Computed values

crystal	space group	case	functional	remark	result
hexagonal La2O3	P-3m1	Zn on La's site, net spin 1 μB at charge -2 and 0 μB at charge -3	DD-r2SCAN	one charge is never the lowest (negative U); such values missed their lab check	reorganization energy in charge state -2, from the optimized geometry of charge state -3 1.58 eV; Huang–Rhys factor S for relaxation in charge state -2 from the geometry of charge state -3 54; effective phonon frequency ħΩ for charge state -2 in the -2/-3 configuration coordinate diagram 26 meV; reorganization energy in charge state -3, from the optimized geometry of charge state -2 1.30 eV; Huang–Rhys factor S for relaxation in charge state -3 from the geometry of charge state -2 58; effective phonon frequency ħΩ for charge state -3 in the -2/-3 configuration coordinate diagram 19 meV
HfO2	Pca21	vacancy of Hf, net spin 0 μB at charge -2 and 1 μB at charge -3, in a metastable form at charge -3	HISS	a lower electronic state was found; one charge is never the lowest (negative U); such values missed their lab check	reorganization energy in charge state -2, from the optimized geometry of charge state -3 3.60 eV
beta-Si3N4	P63/m	P on N's site, on the N site with 3 Si neighbours at a mean 1.74 Å, net spin 0 μB at charge 0 and 1 μB at charge -1	r²SCAN	one charge is never the lowest (negative U); from an extrapolated curve; such values missed their lab check	reorganization energy in charge state -1, from the optimized geometry of charge state 0 1.51 eV; Huang–Rhys factor S for relaxation in charge state -1 from the geometry of charge state 0 28
diamond-cubic Ge	-	Hg at a substitutional site, μ_tot(q = -1) = 1 μB, μ_tot(q = -2) = 0 μB	HSE	such values missed their lab check	reorganization energy in charge state -1, from the optimized geometry of charge state -2 0.04 eV; Huang–Rhys factor S for relaxation in charge state -1 from the geometry of charge state -2 3.4; effective phonon frequency ħΩ for charge state -1 in the -1/-2 configuration coordinate diagram 12 meV; reorganization energy in charge state -2, from the optimized geometry of charge state -1 0.06 eV; Huang–Rhys factor S for relaxation in charge state -2 from the geometry of charge state -1 4.1; effective phonon frequency ħΩ for charge state -2 in the -1/-2 configuration coordinate diagram 14 meV
indium gallium zinc oxide InGaZnO₄	P2/m	Se atom occupying an O lattice site, ordered cation arrangement, at the O site with 1 Ga and 3 In nearest neighbours, mean distance 2.15 Å, net magnetization 1 μB in charge state +3 and 0 μB in charge state +2, metastable structure in charge state +2	HSE	it has rearranged away from the named sites; one charge is never the lowest (negative U); an unsure charge correction; such values missed their lab check	reorganization energy in charge state +3, from the optimized geometry of charge state +2 0.95 eV; reorganization energy in charge state +2, from the optimized geometry of charge state +3 1.76 eV
α-quartz SiO₂	-	Re atom occupying a Si lattice site, μ_tot(q = +2) = 1 μB, μ_tot(q = +1) = 2 μB	r²SCAN	such values missed their lab check	reorganization energy in charge state +2, from the optimized geometry of charge state +1 1.19 eV; Huang–Rhys factor S for relaxation in charge state +2 from the geometry of charge state +1 27; effective phonon frequency ħΩ for charge state +2 in the +2/+1 configuration coordinate diagram 35 meV; reorganization energy in charge state +1, from the optimized geometry of charge state +2 1.22 eV; Huang–Rhys factor S for relaxation in charge state +1 from the geometry of charge state +2 26; effective phonon frequency ħΩ for charge state +1 in the +2/+1 configuration coordinate diagram 38 meV
diamond cubic Si	Fd-3m	Tl at a substitutional site, μ_tot(q = 0) = 1 μB, μ_tot(q = -1) = 0 μB	HISS	from an extrapolated curve; such values missed their lab check	reorganization energy in charge state 0, from the optimized geometry of charge state -1 0.15 eV; Huang–Rhys factor S for relaxation in charge state 0 from the geometry of charge state -1 8.6
baddeleyite (ZrO₂)	-	Te atom occupying an O lattice site, on O bonded to 3 Zr at 2.09 Å on average, magnetization 0 μB per cell at charge 0 and 1 μB per cell at charge -1	DD-r2SCAN	such values missed their lab check	reorganization energy in charge state 0, from the optimized geometry of charge state -1 0.92 eV; Huang–Rhys factor S for relaxation in charge state 0 from the geometry of charge state -1 21; effective phonon frequency ħΩ for charge state 0 in the 0/-1 configuration coordinate diagram 37 meV; effective phonon frequency ħΩ for charge state -1 in the 0/-1 configuration coordinate diagram 33 meV
wurtzite GaN	P63mc	interstitial Ir, net spin 0 μB at charge +3 and 1 μB at charge +2, in a metastable form at charge +2	r²SCAN	one charge is never the lowest (negative U); such values missed their lab check	reorganization energy in charge state +3, from the optimized geometry of charge state +2 1.04 eV; Huang–Rhys factor S for relaxation in charge state +3 from the geometry of charge state +2 32; effective phonon frequency ħΩ for charge state +3 in the +3/+2 configuration coordinate diagram 30 meV; reorganization energy in charge state +2, from the optimized geometry of charge state +3 0.92 eV; Huang–Rhys factor S for relaxation in charge state +2 from the geometry of charge state +3 31; effective phonon frequency ħΩ for charge state +2 in the +3/+2 configuration coordinate diagram 26 meV
zircon-type HfSiO₄	-	P atom occupying a Si lattice site, μ_tot(q = -4) = 1 μB, μ_tot(q = -5) = 0 μB	HSE	it has rearranged away from the named sites; one charge is never the lowest (negative U); an unsure charge correction; such values missed their lab check	reorganization energy in charge state -4, from the optimized geometry of charge state -5 1.92 eV; reorganization energy in charge state -5, from the optimized geometry of charge state -4 1.78 eV
zinc blende SiGe	-	interstitial Mn, ordered alloy, total magnetic moment 5 μB for q = +2 and 4 μB for q = +1	HSE	such values missed their lab check	reorganization energy in charge state +2, from the optimized geometry of charge state +1 0.09 eV; Huang–Rhys factor S for relaxation in charge state +2 from the geometry of charge state +1 4.7; effective phonon frequency ħΩ for charge state +2 in the +2/+1 configuration coordinate diagram 20 meV; reorganization energy in charge state +1, from the optimized geometry of charge state +2 0.09 eV; Huang–Rhys factor S for relaxation in charge state +1 from the geometry of charge state +2 4.2; effective phonon frequency ħΩ for charge state +1 in the +2/+1 configuration coordinate diagram 21 meV
sinoite (Si₂N₂O)	-	Si vacancy defect, total magnetic moment 0 μB for q = -2 and 1 μB for q = -3, metastable configuration at q = -2	r²SCAN	a lower electronic state was found; such values missed their lab check	reorganization energy in charge state -2, from the optimized geometry of charge state -3 1.21 eV; reorganization energy in charge state -3, from the optimized geometry of charge state -2 3.73 eV
alpha-Al₂O₃	R-3c	interstitial Ru, μ_tot(q = +2) = 0 μB, μ_tot(q = +1) = 1 μB	HISS	such values missed their lab check	reorganization energy in charge state +2, from the optimized geometry of charge state +1 1.80 eV; Huang–Rhys factor S for relaxation in charge state +2 from the geometry of charge state +1 23; effective phonon frequency ħΩ for charge state +2 in the +2/+1 configuration coordinate diagram 72 meV; reorganization energy in charge state +1, from the optimized geometry of charge state +2 1.84 eV; Huang–Rhys factor S for relaxation in charge state +1 from the geometry of charge state +2 25; effective phonon frequency ħΩ for charge state +1 in the +2/+1 configuration coordinate diagram 68 meV
4H-SiC	P6₃mc	pair made of a C vacancy defect and a C vacancy defect, hk configuration on C sites, total magnetic moment 0 μ_B for q = +2 and 1 μ_B for q = +1	HSE	such values missed their lab check	reorganization energy in charge state +2, from the optimized geometry of charge state +1 0.54 eV; Huang–Rhys factor S for relaxation in charge state +2 from the geometry of charge state +1 12; effective phonon frequency ħΩ for charge state +2 in the +2/+1 configuration coordinate diagram 40 meV; reorganization energy in charge state +1, from the optimized geometry of charge state +2 0.56 eV; Huang–Rhys factor S for relaxation in charge state +1 from the geometry of charge state +2 11; effective phonon frequency ħΩ for charge state +1 in the +2/+1 configuration coordinate diagram 43 meV
cubic diamond (C)	-	pair made of Ge at a substitutional site and a vacancy, μ_tot(q = -1) = 1 μB, μ_tot(q = -2) = 0 μB	DD-r2SCAN	such values missed their lab check	reorganization energy in charge state -1, from the optimized geometry of charge state -2 0.06 eV; Huang–Rhys factor S for relaxation in charge state -1 from the geometry of charge state -2 0.57; effective phonon frequency ħΩ for charge state -1 in the -1/-2 configuration coordinate diagram 100 meV; reorganization energy in charge state -2, from the optimized geometry of charge state -1 0.06 eV; Huang–Rhys factor S for relaxation in charge state -2 from the geometry of charge state -1 0.58; effective phonon frequency ħΩ for charge state -2 in the -1/-2 configuration coordinate diagram 102 meV